Simulation summary

According to ωB97M-V//ωB97X-D3(BJ), the gas-phase dissociative ionization e⁻ + MeSH → SMe⁺ (rearranged) + H + 2 e⁻ (parent molecule: methanethiol) (remark: not checked against measurements) has a 0 K thermochemical threshold energy of 11.52 eV.
At the DD-PBE0 on HSE06 geometries level, a P substitutional on Si next to a Ti substitutional on Hf (PSi–TiHf) in HfSiO4 (I4_1/amd, no. 141) (charge -3, spin 1, about C1 symmetry, nucleus: Si with 4 O at 1.65 to 1.74 Å and 1 P at 2.33 Å, 3.53 Å from the atom with the most spin) (remark: the isotropic part lacks core polarization) shows an isotropic part of the ²⁹Si hyperfine tensor of -5.36 MHz and an anisotropic part b of the silicon-29 hyperfine interaction (where A∥ = a + 2b) of -0.37 MHz.